Computed values

Task: estimate the DFT-HSE06 result for Al_Si at the A-type NiSi$_{2}$/Si(111) interface (1.95×10¹⁴ per cm²) (remark: an idealized interface; the same calculation in r2SCAN failed its lab check).
Answer: electron Schottky barrier height 0.84 eV and barrier height for hole injection from the contact 0.31 eV

Q: What does a dielectric-dependent hybrid+SOC give for β-Al0.75In0.25GaO3/β-Ga2O3 on β-Al0.75Ga1.25O3(010) (remark: this method failed a lab check: barrier for holes)?
A: The E$_{v}$(β-Al$_{0.75}$In$_{0.25}$GaO$_{3}$) - E$_{v}$(β-Ga$_{2}$O$_{3}$) is 0.075 eV.

Q: What does r²SCAN+rVV10 give for Zr (0001)/Ta-terminated Ta$_{2}$N (0001) (ε-Fe2N structure)?
A: The interfacial separation is 2.39 Å.

Q: What does r²SCAN+rVV10 give for Mg$_{4}$Ta$_{2}$O$_{9}$ (0001) with a MgWO$_{4}$ (010) overlayer?
A: The work per unit area to separate the interface into two free surfaces is 1.08 J/m2, the d$_{min}$ (film–substrate) is 2.01 Å and the interface dipole potential is 0.76 eV.

Q: What does DFT-r2SCAN give for crystalline Zr3HfN4 on amorphous HfSiO4 with 7 O/nm² between them (remark: a learned potential made the glass)?
A: The separated-electrode WF is 4.326 eV.

Q: What does r²SCAN+rVV10 give for InGa$_{3}$N$_{4}$ (010) [wurtzite (11-20)] with a TiSi$_{2}$ (010) (Cmcm) overlayer?
A: The d$_{min}$ (film–substrate) is 1.80 Å and the interface dipole potential is 0.19 eV.

Q: What does r²SCAN+rVV10 give for hexagonal MoS$_{2}$ (0001) with a WB (001) overlayer?
A: The d$_{min}$ (film–substrate) is 2.49 Å and the interface dipole potential is -0.04 eV.

Task: estimate the r²SCAN+rVV10 with HSE06 band edges result for monoclinic MoO$_{2}$ (010) on a BaMg$_{2}$Sb$_{2}$ (0001) substrate (remark: this method failed a lab check: a barrier's change between two metals on one substrate).
Answer: n-type Schottky barrier 1.23 eV and p-type Schottky barrier -0.06 eV